Q: What does DFT-PBEsol give for the (111) surface of Fe2Rh6B (space group Fm-3m) (17.9 Å film)?
A: The work function φ is 5.22 eV.

Q: What does PET-MAD-S 1.6+D3(BJ) (machine-learned potential) give for In2CaTe4 (space group I422)?
A: The volume is 33.2 Å3/atom.

Q: What does PET-OMat-S (machine-learned potential) give for the Ga_Sb defect in famatinite-type Cu3SbSe4 (1 of 4 replaced)?
A: The ΔE_sub is -1.16 eV.

Task: estimate the DFT-HSE06 result for the (11-20) surface of Pt2SnBi (space group P-6m2) (6.4 Å film).
Answer: electronic density of states near the Fermi level (within about 0.2 eV) 0.406 states/eV per atom

Task: estimate the DFT-PBEsol result for a vanadium-on-Al substitution in Al2NiO4 (space group I4_1/amd) (1 of 8 replaced) (remark: doubtful).
Answer: length of lattice vector a 5.719 angstrom, cell length c 8.106 angstrom, mean dopant-site bond length (CN = 6) 1.946 angstrom and relative variation of the volume per atom 0.923 %

Q: What does DFT-r2SCAN give for the Al_Ti[0] defect (3-fold site) in AlMoTi2C2 (space group P6_3mc) (supercell size: 48 atoms)?
A: The average outward movement of the atoms coordinating the defect site is 0.018 angstrom and the maximum displacement of a host atom from its unrelaxed position is 0.034 angstrom.

Task: estimate the DFT-r2SCAN result for Mo3VTa2 (space group R-3m).
Answer: volume 16.4 Å3/atom

Q: What does DFT-PBEsol give for ordered Mg0.5Zn0.5Pd (space group Immm)?
A: The length of lattice vector a is 4.106 angstrom, the lattice parameter b is 4.125 angstrom, the cell length c is 6.837 angstrom, the density is 8.677 g/cm³, the average nearest-neighbour interatomic distance is 2.670 angstrom and the average nearest-neighbor distance around Pd (CN = 12) is 2.753 angstrom.

Q: What does DFT-PBEsol give for the (10-10) surface of TiPdIn (space group P-62m) (11.0 Å film)?
A: The average nearest-neighbour interatomic distance is 2.716 angstrom, the height difference between the highest and lowest nuclei in the film is 9.739 angstrom and the shortest interatomic contact is 2.663 angstrom.

Q: What does mBEEF give for ordered Hf0.5Zr0.5RuCo4 (space group P-4m2)?
A: The electronic density of states near the Fermi level (within about 0.4 eV) is 0.919 states/eV per atom, the DOS spin polarization near EF is -50.58 % and the maximum site-projected spin moment is 1.718 Bohr magnetons.

Q: What does DFT-r2SCAN give for the H_i[0] defect in VZrSi2O7 (space group C2) (supercell size: 33 atoms)?
A: The maximum displacement of a host atom from its unrelaxed position is 0.445 angstrom.

Task: estimate the optPBE-vdW result for a film with its surfaces parallel to the (110) planes of Au4PdCa5 (thickness ≈ 8 Å, Cu substituted for the outermost Au).
Answer: work function φ 3.03 eV

Q: What does DFT-HSE06 give for CaH4O2Br2 (space group C2/m)?
A: The energy at which optical absorption first reaches 10 per micrometre is 6.704 eV, the reflectivity R(λ = 589 nm) is 5.569 %, the refractive index n (λ = 589 nm) is 1.618, the extinction coefficient at 589 nm is 0.000, the refractive index n (λ = 193 nm) is 2.074 and the extinction coefficient at 193 nm is 0.076.

Q: What does PET-OMAD-S+D3(BJ) (machine-learned potential) give for a freestanding sheet of Pt2HfS6 (space group R-3) (1 layer thick)?
A: The cleavage energy is 0.68 J/m².

Q: What does DFT-PBEsol give for the (100) face of ordered Sn0.25Si0.75 (space group Pmmn) (6.0 Å layer with hydrogen surface passivation)?
A: The valence band maximum below the vacuum level is 4.82 eV.

Q: What does optB86b-vdW give for ScNi2Al2 (space group P4/nmm)?
A: The electronic density of states near the Fermi level (within about 0.4 eV) is 0.686 states/eV per atom.

Task: estimate the DFT-r2SCAN result for the Ba_Rb defect in AlLiRb2H6 (space group Fm-3m) (1 of 8 replaced).
Answer: calculated largest eigenvalue gap in the neighborhood of the Fermi level 2.745 eV and calculated energy gap between occupied and unoccupied states 0.000 eV

Task: estimate the DFT (LDA) result for Cu2YSi2 (space group I4/mmm).
Answer: electronic density of states near the Fermi level (within about 0.2 eV) 0.240 states/eV per atom

Task: estimate the DFT-PBEsol result for In2PtRhBa (space group P4/nmm).
Answer: E_form -0.54 eV/atom

Task: estimate the SG4 result for the Ca_Mg defect in InSc2Mg (space group Fm-3m) (1 of 8 replaced) (remark: doubtful: it includes the strain energy of another functional's geometry).
Answer: ΔE_sub 1.00 eV

Q: What does DFT-PBEsol give for the H_O defect (next to 1 Hf and 2 Zr) in ordered Hf0.25Zr0.5Ti0.25O2 (space group C2/m) (1 of 24 replaced) (remark: doubtful: the cell isn't fully relaxed)?
A: The M_tot per cell is 1 Bohr magnetons and the maximum site-projected spin moment is 0.238 Bohr magnetons.

Q: What does MS1 give for PtRh2V (space group Ama2)?
A: The electronic density of states near the Fermi level (within about 0.2 eV) is 0.698 states/eV per atom.

Task: estimate the DFT-HSE06 result for the Y_i[0] defect in Y2Ge3 (space group Immm) (25-atom supercell, Y-rich conditions) (remark: doubtful: it includes the strain energy of another functional's geometry).
Answer: formation energy E_f 2.13 eV

Task: estimate the HISS result for the (010) face of ordered Sr0.2Ca0.8O (space group C2/m) (3.4 Å thick film).
Answer: valence band maximum below the vacuum level 5.00 eV